Relaxed structures from a DFT study of RuCp2 adsorbed on chlorinated α-Al2O3(0001), with 5.1 terminal Cl and 5.1 bridging OH per nm²

They can include metastable forms and reference structures, such as a clean host or a free molecule. Learned potentials proposed many of the starting structures, and made any amorphous part.

A slab (Al56C10Cl14H24O84Ru), relaxed in r2SCAN+rVV10 with the first 49 atoms held:
189
Lattice="12.5758 0 0 -6.2879 10.891 0 0 0 33" pbc="T T F"
Cl 7.958 1.451 5
Cl 3.473 2.996 5
Cl -1.035 4.543 5
Cl 7.07 6.114 5
Cl 2.557 7.667 5
Cl -1.926 9.218 5
Cl 6.163 10.778 5.001
H 1.761 1.189 6.833
H 9.84 2.751 6.829
H 5.354 4.301 6.833
H 0.86 5.86 6.831
H -3.632 7.416 6.831
H 4.453 8.972 6.831
H -0.038 10.528 6.832
Al 7.937 1.525 7.087
Al 3.446 3.079 7.087
Al -1.046 4.635 7.087
Al 7.04 6.192 7.087
Al 2.547 7.748 7.087
Al -1.944 9.303 7.087
Al 6.141 10.86 7.087
O 1.212 1.088 7.631
O 9.296 2.645 7.631
O 4.805 4.2 7.631
O 0.312 5.756 7.629
O -4.177 7.312 7.631
O 3.905 8.868 7.629
O -0.585 10.424 7.63
O 10.987 0.624 7.8
O 3.785 1.535 7.829
O 6.496 2.179 7.801
O -0.706 3.09 7.828
O 2.005 3.735 7.8
O 7.378 4.646 7.828
O -2.487 5.291 7.801
O 2.886 6.202 7.827
O 5.598 6.847 7.8
O -1.605 7.758 7.828
O 1.106 8.403 7.801
O 6.479 9.314 7.828
O -3.385 9.959 7.801
O 1.988 10.87 7.827
Al 5.338 1.126 8.641
Al 0.847 2.682 8.64
Al 8.931 4.238 8.641
Al 4.44 5.794 8.639
Al -0.051 7.349 8.64
Al -4.543 8.906 8.641
Al 3.542 10.462 8.64
Al 2.735 0.52 8.987
Al 10.819 2.077 8.985
Al 6.328 3.632 8.987
Al 1.837 5.188 8.986
Al -2.655 6.744 8.986
Al 5.43 8.299 8.986
Al 0.938 9.856 8.986
O 4.308 0.078 9.879
O 6.746 0.546 9.913
O 9.609 0.964 9.922
O -0.184 1.634 9.878
O 2.255 2.102 9.912
O 5.119 2.52 9.924
O 7.901 3.19 9.88
O 10.339 3.658 9.913
O 0.627 4.076 9.922
O 3.41 4.746 9.879
O 5.848 5.214 9.912
O 8.711 5.632 9.924
O -1.082 6.301 9.879
O 1.357 6.769 9.912
O 4.22 7.187 9.922
O 7.003 7.857 9.879
O -3.135 8.325 9.913
O -0.271 8.743 9.923
O 2.511 9.413 9.879
O 4.949 9.881 9.911
O -4.763 10.299 9.923
Al 12.562 0.003 10.734
Al 8.071 1.559 10.737
Al 3.58 3.115 10.736
Al -0.912 4.671 10.737
Al 7.173 6.227 10.737
Al 2.681 7.782 10.736
Al -1.81 9.338 10.737
Al 5.408 1.03 11.245
Al 0.916 2.585 11.244
Al 9.001 4.141 11.246
Al 4.51 5.697 11.244
Al 0.017 7.253 11.245
Al -4.473 8.808 11.245
Al 3.61 10.365 11.244
O 8.359 0.068 12.058
O 11.223 0.486 12.066
O 1.088 0.954 12.1
O 3.868 1.624 12.057
O 6.733 2.045 12.07
O 9.172 2.51 12.103
O -0.622 3.18 12.057
O 2.241 3.599 12.068
O 4.681 4.067 12.103
O 7.461 4.735 12.06
O -2.25 5.156 12.07
O 0.189 5.622 12.103
O 2.97 6.291 12.057
O 5.834 6.711 12.07
O 8.273 7.178 12.104
O -1.521 7.846 12.059
O 1.343 8.267 12.069
O 3.781 8.733 12.102
O 6.563 9.402 12.057
O -3.148 9.822 12.069
O -0.71 10.29 12.103
Al 2.659 0.512 13
Al 10.745 2.067 13.001
Al 6.252 3.625 13.002
Al 1.761 5.18 12.998
Al -2.731 6.736 13.002
Al 5.353 8.291 12.999
Al 0.862 9.848 13
Al 8.14 1.464 13.337
Al 3.649 3.019 13.336
Al -0.842 4.575 13.336
Al 7.242 6.131 13.338
Al 2.75 7.687 13.336
Al -1.741 9.242 13.337
Al -6.233 10.796 13.332
O 6.983 0.412 14.181
O 9.691 1.048 14.154
O 2.492 1.967 14.18
O 5.201 2.606 14.154
O -1.999 3.523 14.18
O 0.711 4.161 14.155
O 6.084 5.08 14.185
O 8.794 5.716 14.155
O 1.594 6.634 14.181
O 4.302 7.273 14.154
O -2.898 8.191 14.183
O -0.189 8.829 14.154
O 5.186 9.745 14.18
O -4.682 10.385 14.152
O -0.316 1.496 14.344
O 7.777 3.055 14.364
O 3.283 4.611 14.356
O -1.206 6.165 14.362
O 6.878 7.722 14.362
O 2.385 9.277 14.359
O -2.107 10.833 14.358
Al 5.541 1.063 14.899
Al 1.045 2.613 14.89
Al 9.138 4.175 14.902
Al 4.641 5.731 14.899
Al 0.153 7.287 14.897
Al -4.339 8.845 14.899
Al 3.745 10.398 14.898
H 11.728 1.387 15.153
H 7.233 2.943 15.163
H 2.732 4.508 15.152
H -1.748 6.053 15.164
H 6.33 7.616 15.159
H 1.842 9.167 15.159
H -2.646 10.723 15.161
Cl 5.531 1.152 16.985
Cl 1.005 2.654 16.975
Cl 9.165 4.275 16.988
Cl 4.618 5.817 16.987
Cl 0.164 7.383 16.985
Cl -4.336 8.947 16.987
Cl 3.747 10.487 16.985
H 3.629 3.387 18.355
H 0.355 4.975 18.727
H 2.575 1.097 19.311
C 3.588 3.093 19.392
H -0.666 2.7 19.754
C 0.352 4.696 19.768
C 3.031 1.879 19.898
C -0.188 3.49 20.313
H 4.583 4.805 20.437
C 4.095 3.844 20.495
Ru 1.947 3.572 20.741
C 0.881 5.47 20.846
H 1.353 6.436 20.759
C 3.193 1.881 21.318
C 3.85 3.095 21.687
C 0.007 3.52 21.728
H 2.879 1.1 21.993
C 0.667 4.744 22.057
H -0.297 2.755 22.425
H 4.117 3.39 22.69
H 0.952 5.064 23.047

A slab (Al56C10Cl14H24O84Ru), relaxed in r2SCAN+rVV10 with the first 49 atoms held:
189
Lattice="12.5758 0 0 -6.2879 10.891 0 0 0 33" pbc="T T F"
Cl 7.958 1.451 5
Cl 3.473 2.996 5
Cl -1.035 4.543 5
Cl 7.07 6.114 5
Cl 2.557 7.667 5
Cl -1.926 9.218 5
Cl 6.163 10.778 5.001
H 1.761 1.189 6.833
H 9.84 2.751 6.829
H 5.354 4.301 6.833
H 0.86 5.86 6.831
H -3.632 7.416 6.831
H 4.453 8.972 6.831
H -0.038 10.528 6.832
Al 7.937 1.525 7.087
Al 3.446 3.079 7.087
Al -1.046 4.635 7.087
Al 7.04 6.192 7.087
Al 2.547 7.748 7.087
Al -1.944 9.303 7.087
Al 6.141 10.86 7.087
O 1.212 1.088 7.631
O 9.296 2.645 7.631
O 4.805 4.2 7.631
O 0.312 5.756 7.629
O -4.177 7.312 7.631
O 3.905 8.868 7.629
O -0.585 10.424 7.63
O 10.987 0.624 7.8
O 3.785 1.535 7.829
O 6.496 2.179 7.801
O -0.706 3.09 7.828
O 2.005 3.735 7.8
O 7.378 4.646 7.828
O -2.487 5.291 7.801
O 2.886 6.202 7.827
O 5.598 6.847 7.8
O -1.605 7.758 7.828
O 1.106 8.403 7.801
O 6.479 9.314 7.828
O -3.385 9.959 7.801
O 1.988 10.87 7.827
Al 5.338 1.126 8.641
Al 0.847 2.682 8.64
Al 8.931 4.238 8.641
Al 4.44 5.794 8.639
Al -0.051 7.349 8.64
Al -4.543 8.906 8.641
Al 3.542 10.462 8.64
Al 2.735 0.52 8.988
Al 10.819 2.076 8.985
Al 6.327 3.632 8.987
Al 1.837 5.188 8.986
Al -2.655 6.744 8.986
Al 5.43 8.299 8.986
Al 0.938 9.855 8.986
O 4.308 0.078 9.881
O 6.746 0.545 9.912
O 9.61 0.964 9.922
O -0.183 1.633 9.879
O 2.255 2.102 9.913
O 5.118 2.52 9.924
O 7.901 3.19 9.879
O 10.339 3.658 9.912
O 0.627 4.076 9.922
O 3.41 4.746 9.879
O 5.848 5.214 9.912
O 8.711 5.632 9.923
O -1.082 6.302 9.879
O 1.357 6.769 9.912
O 4.22 7.188 9.922
O 7.003 7.857 9.88
O -3.135 8.325 9.914
O -0.271 8.743 9.924
O 2.511 9.413 9.879
O 4.95 9.881 9.912
O -4.762 10.299 9.924
Al 12.562 0.003 10.737
Al 8.071 1.559 10.736
Al 3.58 3.115 10.737
Al -0.912 4.671 10.735
Al 7.172 6.227 10.737
Al 2.681 7.783 10.737
Al -1.81 9.338 10.739
Al 5.407 1.029 11.246
Al 0.917 2.585 11.244
Al 9 4.141 11.244
Al 4.509 5.697 11.245
Al 0.017 7.253 11.245
Al -4.473 8.809 11.246
Al 3.611 10.364 11.244
O 8.359 0.067 12.058
O 11.224 0.487 12.069
O 1.087 0.955 12.104
O 3.868 1.623 12.059
O 6.733 2.043 12.069
O 9.171 2.51 12.101
O -0.623 3.179 12.055
O 2.242 3.6 12.07
O 4.68 4.067 12.104
O 7.461 4.735 12.059
O -2.25 5.155 12.067
O 0.19 5.622 12.101
O 2.97 6.292 12.059
O 5.834 6.711 12.069
O 8.274 7.178 12.104
O -1.521 7.847 12.06
O 1.343 8.267 12.07
O 3.782 8.734 12.103
O 6.564 9.403 12.059
O -3.148 9.823 12.072
O -0.71 10.289 12.105
Al 2.659 0.513 13.002
Al 10.743 2.067 12.998
Al 6.252 3.623 13.002
Al 1.761 5.181 13.002
Al -2.729 6.735 13.002
Al 5.354 8.292 13.001
Al 0.862 9.847 13.002
Al 8.14 1.461 13.335
Al 3.648 3.019 13.337
Al -0.842 4.574 13.332
Al 7.242 6.13 13.336
Al 2.749 7.687 13.337
Al -1.741 9.242 13.34
Al -6.232 10.798 13.337
O 6.983 0.411 14.182
O 9.692 1.05 14.153
O 2.491 1.968 14.184
O 5.199 2.605 14.154
O -1.998 3.521 14.174
O 0.709 4.162 14.153
O 6.084 5.08 14.183
O 8.793 5.716 14.154
O 1.592 6.636 14.184
O 4.302 7.274 14.154
O -2.898 8.191 14.186
O -0.188 8.828 14.158
O 5.187 9.747 14.183
O -4.68 10.385 14.156
O -0.31 1.498 14.358
O 7.772 3.053 14.352
O 3.283 4.611 14.36
O -1.211 6.164 14.35
O 6.876 7.721 14.358
O 2.385 9.278 14.358
O -2.103 10.834 14.365
Al 5.545 1.066 14.903
Al 1.048 2.62 14.898
Al 9.135 4.17 14.889
Al 4.642 5.732 14.897
Al 0.147 7.283 14.902
Al -4.342 8.842 14.899
Al 3.745 10.399 14.898
H 11.72 1.392 15.157
H 7.238 2.94 15.159
H 2.739 4.502 15.16
H -1.747 6.049 15.155
H 6.332 7.614 15.158
H 1.842 9.171 15.158
H -2.65 10.727 15.163
Cl 5.566 1.179 16.988
Cl 1.034 2.708 16.986
Cl 9.137 4.234 16.973
Cl 4.633 5.826 16.985
Cl 0.099 7.339 16.988
Cl -4.362 8.928 16.988
Cl 3.738 10.486 16.985
H -2.916 6.812 18.462
H 6.728 4.651 18.788
H -1.329 4.776 19.253
C -2.643 6.576 19.478
H 8.321 2.62 19.575
C 7.02 4.429 19.803
C -1.804 5.498 19.898
C 7.864 3.355 20.219
C -3.054 7.296 20.641
H -3.69 8.168 20.654
Ru 8.792 5.247 20.776
C 6.623 5.157 20.966
H 5.98 6.023 20.984
C -1.697 5.553 21.321
C 7.988 3.417 21.641
C -2.47 6.663 21.781
H -1.129 4.877 21.94
C 7.221 4.531 22.103
H 8.557 2.739 22.258
H -2.588 6.972 22.808
H 7.111 4.843 23.13

A slab (Al56C10Cl14H24O84Ru), relaxed in r2SCAN+rVV10 with the first 49 atoms held:
189
Lattice="12.5758 0 0 -6.2879 10.891 0 0 0 33" pbc="T T F"
Cl 7.958 1.451 5
Cl 3.473 2.996 5
Cl -1.035 4.543 5
Cl 7.07 6.114 5
Cl 2.557 7.667 5
Cl -1.926 9.218 5
Cl 6.163 10.778 5.001
H 1.761 1.189 6.833
H 9.84 2.751 6.829
H 5.354 4.301 6.833
H 0.86 5.86 6.831
H -3.632 7.416 6.831
H 4.453 8.972 6.831
H -0.038 10.528 6.832
Al 7.937 1.525 7.087
Al 3.446 3.079 7.087
Al -1.046 4.635 7.087
Al 7.04 6.192 7.087
Al 2.547 7.748 7.087
Al -1.944 9.303 7.087
Al 6.141 10.86 7.087
O 1.212 1.088 7.631
O 9.296 2.645 7.631
O 4.805 4.2 7.631
O 0.312 5.756 7.629
O -4.177 7.312 7.631
O 3.905 8.868 7.629
O -0.585 10.424 7.63
O 10.987 0.624 7.8
O 3.785 1.535 7.829
O 6.496 2.179 7.801
O -0.706 3.09 7.828
O 2.005 3.735 7.8
O 7.378 4.646 7.828
O -2.487 5.291 7.801
O 2.886 6.202 7.827
O 5.598 6.847 7.8
O -1.605 7.758 7.828
O 1.106 8.403 7.801
O 6.479 9.314 7.828
O -3.385 9.959 7.801
O 1.988 10.87 7.827
Al 5.338 1.126 8.641
Al 0.847 2.682 8.64
Al 8.931 4.238 8.641
Al 4.44 5.794 8.639
Al -0.051 7.349 8.64
Al -4.543 8.906 8.641
Al 3.542 10.462 8.64
Al 2.735 0.52 8.987
Al 10.819 2.076 8.985
Al 6.328 3.632 8.987
Al 1.837 5.187 8.986
Al -2.655 6.744 8.986
Al 5.43 8.3 8.986
Al 0.938 9.855 8.986
O 4.308 0.078 9.881
O 6.746 0.546 9.913
O 9.609 0.964 9.923
O -0.184 1.634 9.879
O 2.255 2.102 9.912
O 5.119 2.52 9.924
O 7.901 3.19 9.88
O 10.339 3.658 9.912
O 0.627 4.076 9.922
O 3.41 4.746 9.878
O 5.848 5.214 9.913
O 8.711 5.632 9.924
O -1.082 6.302 9.879
O 1.356 6.769 9.911
O 4.22 7.188 9.922
O 7.003 7.858 9.88
O -3.135 8.325 9.913
O -0.272 8.743 9.924
O 2.511 9.414 9.879
O 4.95 9.882 9.912
O -4.763 10.299 9.924
Al 12.562 0.004 10.736
Al 8.071 1.559 10.738
Al 3.58 3.115 10.736
Al -0.912 4.671 10.736
Al 7.173 6.227 10.738
Al 2.681 7.782 10.735
Al -1.81 9.338 10.738
Al 5.408 1.029 11.246
Al 0.916 2.586 11.244
Al 9.001 4.141 11.246
Al 4.511 5.697 11.244
Al 0.017 7.253 11.244
Al -4.474 8.809 11.246
Al 3.61 10.365 11.245
O 8.36 0.068 12.06
O 11.223 0.488 12.07
O 1.087 0.955 12.102
O 3.868 1.624 12.059
O 6.733 2.043 12.071
O 9.171 2.51 12.104
O -0.623 3.179 12.057
O 2.241 3.599 12.069
O 4.681 4.067 12.103
O 7.461 4.736 12.059
O -2.25 5.155 12.069
O 0.189 5.622 12.101
O 2.971 6.291 12.055
O 5.835 6.712 12.07
O 8.274 7.179 12.105
O -1.522 7.847 12.06
O 1.343 8.267 12.068
O 3.783 8.734 12.102
O 6.562 9.403 12.059
O -3.148 9.823 12.071
O -0.709 10.29 12.105
Al 2.659 0.513 13.001
Al 10.743 2.068 13.001
Al 6.253 3.625 13.002
Al 1.761 5.18 12.997
Al -2.73 6.735 13.004
Al 5.354 8.293 13.002
Al 0.863 9.847 13.004
Al 8.14 1.463 13.339
Al 3.649 3.02 13.336
Al -0.843 4.574 13.334
Al 7.242 6.131 13.338
Al 2.752 7.686 13.332
Al -1.741 9.242 13.339
Al -6.234 10.8 13.336
O 6.982 0.412 14.185
O 9.693 1.049 14.158
O 2.491 1.969 14.183
O 5.2 2.607 14.154
O -2 3.523 14.18
O 0.71 4.162 14.153
O 6.084 5.08 14.183
O 8.793 5.717 14.155
O 1.596 6.633 14.175
O 4.302 7.274 14.153
O -2.899 8.192 14.186
O -0.189 8.827 14.157
O 5.186 9.748 14.185
O -4.682 10.387 14.152
O -0.31 1.5 14.357
O 7.775 3.055 14.36
O 3.284 4.611 14.357
O -1.209 6.165 14.354
O 6.877 7.723 14.361
O 2.383 9.276 14.352
O -2.107 10.834 14.36
Al 5.539 1.065 14.898
Al 1.049 2.621 14.898
Al 9.136 4.175 14.901
Al 4.642 5.732 14.899
Al 0.155 7.281 14.893
Al -4.342 8.847 14.897
Al 3.741 10.395 14.9
H 11.719 1.395 15.155
H 7.232 2.947 15.16
H 2.737 4.505 15.156
H -1.745 6.051 15.159
H 6.332 7.614 15.161
H 1.847 9.162 15.157
H -2.65 10.725 15.161
Cl 5.521 1.163 16.985
Cl 1.038 2.712 16.986
Cl 9.145 4.267 16.986
Cl 4.636 5.822 16.986
Cl 0.163 7.336 16.978
Cl -4.353 8.966 16.984
Cl 3.696 10.454 16.988
H -2.556 7.12 18.308
H -0.083 9.768 18.697
H -0.829 5.353 19.392
C -2.462 6.886 19.356
C -0.003 9.525 19.745
H 1.636 7.998 19.788
C -1.547 5.952 19.931
H -4.017 8.193 20.299
C 0.907 8.587 20.323
C -3.237 7.456 20.412
Ru -1.135 7.939 20.724
H -1.559 10.833 20.683
C -0.785 10.09 20.797
C -1.756 5.946 21.345
C -2.8 6.875 21.641
C 0.687 8.574 21.735
C -0.359 9.502 22.028
H -1.223 5.341 22.061
H 1.221 7.972 22.454
H -3.192 7.096 22.622
H -0.754 9.723 23.007

A slab (Al56C10Cl14H24O84Ru), relaxed in r2SCAN+rVV10 with the first 49 atoms held:
189
Lattice="12.5758 0 0 -6.2879 10.891 0 0 0 33" pbc="T T F"
Cl 7.958 1.451 5
Cl 3.473 2.996 5
Cl -1.035 4.543 5
Cl 7.07 6.114 5
Cl 2.557 7.667 5
Cl -1.926 9.218 5
Cl 6.163 10.778 5.001
H 1.761 1.189 6.833
H 9.84 2.751 6.829
H 5.354 4.301 6.833
H 0.86 5.86 6.831
H -3.632 7.416 6.831
H 4.453 8.972 6.831
H -0.038 10.528 6.832
Al 7.937 1.525 7.087
Al 3.446 3.079 7.087
Al -1.046 4.635 7.087
Al 7.04 6.192 7.087
Al 2.547 7.748 7.087
Al -1.944 9.303 7.087
Al 6.141 10.86 7.087
O 1.212 1.088 7.631
O 9.296 2.645 7.631
O 4.805 4.2 7.631
O 0.312 5.756 7.629
O -4.177 7.312 7.631
O 3.905 8.868 7.629
O -0.585 10.424 7.63
O 10.987 0.624 7.8
O 3.785 1.535 7.829
O 6.496 2.179 7.801
O -0.706 3.09 7.828
O 2.005 3.735 7.8
O 7.378 4.646 7.828
O -2.487 5.291 7.801
O 2.886 6.202 7.827
O 5.598 6.847 7.8
O -1.605 7.758 7.828
O 1.106 8.403 7.801
O 6.479 9.314 7.828
O -3.385 9.959 7.801
O 1.988 10.87 7.827
Al 5.338 1.126 8.641
Al 0.847 2.682 8.64
Al 8.931 4.238 8.641
Al 4.44 5.794 8.639
Al -0.051 7.349 8.64
Al -4.543 8.906 8.641
Al 3.542 10.462 8.64
Al 2.735 0.52 8.987
Al 10.819 2.077 8.985
Al 6.327 3.632 8.986
Al 1.837 5.187 8.986
Al -2.655 6.744 8.986
Al 5.429 8.3 8.986
Al 0.938 9.855 8.986
O 4.307 0.078 9.88
O 6.746 0.546 9.912
O 9.61 0.964 9.922
O -0.184 1.634 9.88
O 2.255 2.102 9.913
O 5.118 2.52 9.924
O 7.9 3.19 9.879
O 10.339 3.658 9.912
O 0.627 4.076 9.923
O 3.409 4.746 9.879
O 5.848 5.214 9.912
O 8.711 5.632 9.923
O -1.082 6.301 9.879
O 1.357 6.769 9.912
O 4.22 7.188 9.922
O 7.002 7.858 9.88
O -3.135 8.326 9.913
O -0.272 8.743 9.923
O 2.511 9.413 9.879
O 4.95 9.881 9.912
O -4.763 10.299 9.924
Al 12.562 0.004 10.737
Al 8.071 1.559 10.735
Al 3.58 3.115 10.737
Al -0.912 4.671 10.737
Al 7.173 6.227 10.736
Al 2.681 7.782 10.736
Al -1.81 9.338 10.736
Al 5.407 1.03 11.245
Al 0.916 2.585 11.245
Al 9.001 4.142 11.244
Al 4.509 5.697 11.245
Al 0.017 7.253 11.244
Al -4.474 8.809 11.246
Al 3.611 10.364 11.244
O 8.359 0.068 12.056
O 11.224 0.487 12.068
O 1.087 0.954 12.104
O 3.868 1.624 12.06
O 6.732 2.044 12.069
O 9.171 2.511 12.101
O -0.623 3.18 12.058
O 2.241 3.6 12.071
O 4.68 4.066 12.103
O 7.461 4.736 12.057
O -2.25 5.155 12.069
O 0.189 5.622 12.103
O 2.97 6.291 12.059
O 5.834 6.712 12.07
O 8.273 7.178 12.103
O -1.522 7.847 12.057
O 1.343 8.266 12.068
O 3.782 8.734 12.103
O 6.563 9.403 12.06
O -3.149 9.823 12.07
O -0.71 10.29 12.102
Al 2.658 0.512 13.003
Al 10.743 2.069 12.999
Al 6.252 3.624 13
Al 1.761 5.18 13.002
Al -2.73 6.735 13.001
Al 5.353 8.292 13.004
Al 0.863 9.847 13
Al 8.139 1.464 13.333
Al 3.648 3.019 13.337
Al -0.842 4.575 13.337
Al 7.242 6.131 13.335
Al 2.749 7.686 13.336
Al -1.741 9.243 13.335
Al -6.234 10.798 13.336
O 9.69 1.052 14.148
O 6.983 0.412 14.18
O 2.49 1.968 14.184
O 5.2 2.605 14.156
O -2 3.524 14.181
O 0.71 4.161 14.158
O 6.085 5.079 14.178
O 8.794 5.717 14.155
O 1.592 6.636 14.183
O 4.3 7.273 14.157
O -2.898 8.191 14.18
O -0.189 8.829 14.153
O 5.184 9.748 14.185
O -4.682 10.385 14.157
O -0.313 1.499 14.353
O 7.774 3.055 14.356
O 3.284 4.612 14.361
O -1.209 6.166 14.356
O 6.875 7.722 14.359
O 2.382 9.278 14.353
O -2.107 10.834 14.358
Al 5.542 1.062 14.899
Al 1.046 2.617 14.901
Al 9.134 4.174 14.898
Al 4.646 5.73 14.896
Al 0.15 7.288 14.899
Al -4.339 8.841 14.897
Al 3.739 10.402 14.895
H 11.723 1.39 15.156
H 7.232 2.945 15.157
H 2.737 4.504 15.158
H -1.75 6.057 15.158
H 6.336 7.609 15.162
H 1.837 9.173 15.153
H -2.649 10.723 15.16
Cl 5.543 1.143 16.987
Cl 1.018 2.676 16.988
Cl 9.123 4.254 16.986
Cl 4.68 5.814 16.984
Cl 0.137 7.374 16.984
Cl -4.332 8.918 16.985
Cl 3.704 10.503 16.979
H 3.024 7.843 18.274
H 6.032 9.849 18.687
C 2.836 7.917 19.333
H 1.555 9.748 19.492
C 5.821 9.932 19.741
H 10.835 0.881 19.86
C 2.059 8.926 19.979
H 3.929 6.146 20.162
C 3.317 7.018 20.333
C 11.322 0.059 20.363
H 6.906 8.177 20.61
Ru 4.105 9.012 20.722
C 6.284 9.046 20.761
C 2.061 8.652 21.381
C 2.838 7.473 21.6
C 5.011 10.692 21.768
C 5.784 9.516 22.014
H 1.558 9.231 22.141
H 10.793 0.395 22.513
H 3.026 7.006 22.554
H 5.961 9.064 22.978

A slab (Al56C10Cl14H24O84Ru), relaxed in r2SCAN+rVV10 with the first 49 atoms held:
189
Lattice="12.5758 0 0 -6.2879 10.891 0 0 0 33" pbc="T T F"
Cl 7.958 1.451 5
Cl 3.473 2.996 5
Cl -1.035 4.543 5
Cl 7.07 6.114 5
Cl 2.557 7.667 5
Cl -1.926 9.218 5
Cl 6.163 10.778 5.001
H 1.761 1.189 6.833
H 9.84 2.751 6.829
H 5.354 4.301 6.833
H 0.86 5.86 6.831
H -3.632 7.416 6.831
H 4.453 8.972 6.831
H -0.038 10.528 6.832
Al 7.937 1.525 7.087
Al 3.446 3.079 7.087
Al -1.046 4.635 7.087
Al 7.04 6.192 7.087
Al 2.547 7.748 7.087
Al -1.944 9.303 7.087
Al 6.141 10.86 7.087
O 1.212 1.088 7.631
O 9.296 2.645 7.631
O 4.805 4.2 7.631
O 0.312 5.756 7.629
O -4.177 7.312 7.631
O 3.905 8.868 7.629
O -0.585 10.424 7.63
O 10.987 0.624 7.8
O 3.785 1.535 7.829
O 6.496 2.179 7.801
O -0.706 3.09 7.828
O 2.005 3.735 7.8
O 7.378 4.646 7.828
O -2.487 5.291 7.801
O 2.886 6.202 7.827
O 5.598 6.847 7.8
O -1.605 7.758 7.828
O 1.106 8.403 7.801
O 6.479 9.314 7.828
O -3.385 9.959 7.801
O 1.988 10.87 7.827
Al 5.338 1.126 8.641
Al 0.847 2.682 8.64
Al 8.931 4.238 8.641
Al 4.44 5.794 8.639
Al -0.051 7.349 8.64
Al -4.543 8.906 8.641
Al 3.542 10.462 8.64
Al 2.735 0.52 8.987
Al 10.819 2.077 8.986
Al 6.327 3.632 8.986
Al 1.836 5.188 8.986
Al -2.655 6.744 8.986
Al 5.43 8.3 8.986
Al 0.938 9.856 8.986
O 4.308 0.078 9.88
O 6.746 0.546 9.913
O 9.609 0.965 9.923
O -0.184 1.634 9.879
O 2.255 2.102 9.912
O 5.118 2.52 9.924
O 7.9 3.191 9.881
O 10.339 3.658 9.913
O 0.627 4.076 9.922
O 3.41 4.746 9.878
O 5.848 5.213 9.912
O 8.711 5.631 9.925
O -1.082 6.302 9.88
O 1.356 6.77 9.912
O 4.22 7.188 9.921
O 7.003 7.857 9.879
O -3.134 8.325 9.913
O -0.271 8.743 9.923
O 2.51 9.414 9.878
O 4.949 9.882 9.911
O -4.762 10.3 9.922
Al 12.563 0.003 10.735
Al 8.07 1.56 10.737
Al 3.579 3.115 10.736
Al -0.912 4.671 10.737
Al 7.172 6.227 10.738
Al 2.681 7.784 10.735
Al -1.809 9.339 10.736
Al 5.408 1.03 11.245
Al 0.916 2.585 11.244
Al 9 4.141 11.246
Al 4.509 5.697 11.244
Al 0.018 7.253 11.245
Al -4.472 8.808 11.245
Al 3.61 10.367 11.243
O 8.359 0.068 12.059
O 11.224 0.489 12.067
O 1.088 0.955 12.102
O 3.868 1.624 12.058
O 6.732 2.044 12.071
O 9.171 2.51 12.104
O -0.623 3.18 12.058
O 2.241 3.599 12.068
O 4.68 4.067 12.103
O 7.461 4.736 12.063
O -2.251 5.155 12.071
O 0.189 5.622 12.103
O 2.969 6.292 12.055
O 5.835 6.711 12.068
O 8.273 7.177 12.106
O -1.521 7.847 12.059
O 1.342 8.268 12.07
O 3.78 8.735 12.098
O 6.564 9.404 12.053
O -3.148 9.823 12.069
O -0.709 10.29 12.104
Al 2.66 0.512 13.001
Al 10.744 2.067 13.002
Al 6.251 3.625 13.004
Al 1.762 5.18 13.001
Al -2.73 6.735 13.003
Al 5.354 8.293 12.993
Al 0.862 9.849 13.003
Al 8.139 1.463 13.337
Al 3.647 3.02 13.335
Al -0.842 4.575 13.336
Al 7.241 6.131 13.341
Al 2.749 7.689 13.333
Al -1.741 9.242 13.336
Al -6.23 10.799 13.333
O 4.303 7.277 14.144
O 6.981 0.413 14.186
O 9.691 1.049 14.154
O 2.491 1.967 14.181
O 5.199 2.607 14.153
O -1.999 3.522 14.181
O 0.709 4.161 14.155
O 6.081 5.082 14.189
O 8.794 5.716 14.161
O 1.594 6.636 14.181
O -2.898 8.19 14.183
O -0.189 8.83 14.155
O 5.189 9.745 14.171
O -4.679 10.384 14.153
O -0.309 1.496 14.359
O 7.774 3.055 14.359
O 3.279 4.611 14.35
O -1.207 6.166 14.36
O 6.877 7.723 14.359
O 2.388 9.279 14.363
O -2.108 10.833 14.357
Al 5.536 1.065 14.898
Al 1.049 2.618 14.899
Al 9.137 4.171 14.9
Al 4.634 5.737 14.894
Al 0.153 7.288 14.899
Al -4.34 8.842 14.9
Al 3.753 10.397 14.894
H 11.729 1.379 15.163
H 7.234 2.942 15.161
H 2.739 4.507 15.153
H -1.751 6.057 15.159
H 6.325 7.621 15.154
H 1.846 9.164 15.163
H -2.651 10.725 15.157
Cl 5.511 1.169 16.985
Cl 1.044 2.703 16.987
Cl 9.143 4.221 16.99
Cl 4.559 5.854 16.975
Cl 0.156 7.387 16.986
Cl -4.339 8.929 16.987
Cl 3.823 10.489 16.978
H 6.459 4 18.237
H 8.048 0.796 18.514
C 6.364 4.051 19.309
C 8.023 0.872 19.588
H 4.413 3.017 19.688
H 8.217 5.146 19.93
H 9.926 1.953 20.064
C 5.279 3.529 20.079
H -0.189 10.746 20.118
C 7.295 4.657 20.206
C 6.989 0.374 20.439
C 9.017 1.486 20.41
Ru 7.125 2.535 20.663
C 5.544 3.808 21.455
C 6.789 4.505 21.534
C 7.343 0.682 21.788
C 8.596 1.369 21.771
H 4.912 3.544 22.289
H 7.261 4.859 22.437
H 9.132 1.731 22.634
H 6.768 0.434 22.667
